DFT results

orthorhombic GaAlSb2 (C222), point defect Te_Sb, with 10% tellurium
functional: HSE06
electronic density of states near the Fermi level (within about 0.4 eV): 0.329 states/eV per atom

tetragonal Ti5In2Bi (I4/mmm)
functional: r2SCAN
electronic density of states near the Fermi level (within about 0.4 eV): 0.876 states/eV per atom

trigonal YAuIn (P31m)
functional: PBEsol
electronic density of states near the Fermi level (within about 0.4 eV): 0.420 states/eV per atom

tetragonal TiCo4Al3 (I4/mmm), point defect V_Ti⁰, simulation box of 32 atoms
functional: PBEsol
electronic density of states near the Fermi level (within about 0.4 eV): 0.524 states/eV per atom
total spin moment per cell: 0.001 μB
maximum local spin moment: 0.000 μB

orthorhombic InGa2N2As (Imm2), point defect V_Ga⁰ (next to 4 N), simulation box of 30 atoms
functional: HISS
electronic density of states near the Fermi level (within about 0.4 eV): 0.093 states/eV per atom

tetragonal WCo2Al (P4/mmm)
functional: HSE06
electronic density of states near the Fermi level (within about 0.4 eV): 0.226 states/eV per atom

tetragonal Ru2Rh3CoAl6 (I4/mmm), point defect Ru_Rh⁰ (site 2 of 2), simulation box of 24 atoms
functional: LDA
electronic density of states near the Fermi level (within about 0.4 eV): 0.392 states/eV per atom

tetragonal Fe7Co5Ni2 (P4/mmm), point defect Pt_Fe (site 4 of 4), with 14.3% platinum
functional: PBEsol+SOC
electronic density of states near the Fermi level (within about 0.4 eV): 0.921 states/eV per atom
total spin moment per cell: 27.01 μB
maximum local spin moment: 2.794 μB
maximum absolute site-resolved orbital moment m_orb: 0.071 μB

Sr2RhAuN (P4/mmm), O substituting for N, 1 in 6
functional: PBEsol
electronic density of states near the Fermi level (within about 0.4 eV): 0.385 states/eV per atom

Co2PtNi6 (C2/m)
functional: PBEsol
electronic density of states near the Fermi level (within about 0.4 eV): 1.327 states/eV per atom
spin polarization ratio near the Fermi energy: -63.07 %
maximum local spin moment: 1.737 μB

Rh5CuAl6 (Immm)
functional: r2SCAN
electronic density of states near the Fermi level (within about 0.4 eV): 0.325 states/eV per atom

hexagonal Nb3S4 (P63/m), point defect Ni_Nb, site fraction 1/12
functional: r2SCAN+rVV10
electronic density of states near the Fermi level (within about 0.4 eV): 0.400 states/eV per atom

orthorhombic Ti4Nb3Pd (Pmmm), point defect V_Nb⁰ (8-fold site), simulation box of 32 atoms
functional: vdW-DF2
electronic density of states near the Fermi level (within about 0.4 eV): 1.366 states/eV per atom

trigonal TaSnS2Se2 (P-3m1)
functional: HSE06+D3(BJ)
electronic density of states near the Fermi level (within about 0.4 eV): 0.229 states/eV per atom

YbNiSb half-Heusler, point defect Cu_Ni, site fraction 1/8
functional: optB88-vdW
remark: 4f moments left out
electronic density of states near the Fermi level (within about 0.4 eV): 0.875 states/eV per atom
total spin moment per cell: 0.000 μB
maximum local spin moment: 0.001 μB

Sc3In5 (Cmmm), neutral Sc-on-In antisite (site 3 of 3), 32-atom cell
functional: SCAN+rVV10
electronic density of states near the Fermi level (within about 0.4 eV): 0.636 states/eV per atom